At the r2SCAN+rVV10 level, C5H9GdN2O8 (C2221) shows an energy of formation of -1.08 eV per atom.